Computed values

gaseous Ir(iPr-amd)(CO)2⁺, doublet, cation of: dicarbonyl(N,N'-diisopropylacetamidinato)iridium | ωB97X-D3(BJ) | N–Ir–N valence angle 63 °